ScIr3, (111) film, about 9 Å thick, with Li for the outermost Sc / PBEsol / mean NN distance 2.656 Å / thickness t measured between outermost atomic centres 7.101 Å / nearest-neighbor distance between a substituted site and the rest of the film 2.774 Å
In2GaAs3(100) surface (Imm2), 4.3 Å thin film / PBE / mean NN distance 2.509 Å / film thickness t from the outermost nuclear positions 2.697 Å / minimum interatomic distance 2.431 Å
Ta2O5 (Cmmm), (010) surface, 19.7 Å film / PBE / mean NN distance 1.945 Å / film thickness t from the outermost nuclear positions 17.69 Å / minimum interatomic distance 1.893 Å
Al4TeSeS2, sheet / r2SCAN / mean NN distance 2.414 Å / thickness t measured between outermost atomic centres 4.980 Å / a-axis lattice constant 3.753 Å / b-axis lattice constant 6.471 Å / mean interatomic distance between aluminum and its 4 nearest neighbouring atoms 2.476 Å
C54 titanium digermanide(010) surface (Fddd), 6.4 Å thin film / PBEsol / mean NN distance 2.591 Å / film thickness t from the outermost nuclear positions 5.423 Å / minimum interatomic distance 2.532 Å
ordered Hf0.4Zr0.6N(100) surface (C2/m), 18.5 Å thin film / PBEsol / mean NN distance 2.187 Å / film thickness t from the outermost nuclear positions 17.17 Å / minimum interatomic distance 2.023 Å
Sn3SeTe2(10-10) surface (P-3m1), 15.1 Å thin film / PBEsol / mean NN distance 2.943 Å / film thickness t from the outermost nuclear positions 14.00 Å / minimum interatomic distance 2.790 Å
δ-AuSn(10-10) surface (P63/mmc), 11.3 Å thin film / PBEsol / mean NN distance 2.787 Å / film thickness t from the outermost nuclear positions 9.606 Å / minimum interatomic distance 2.753 Å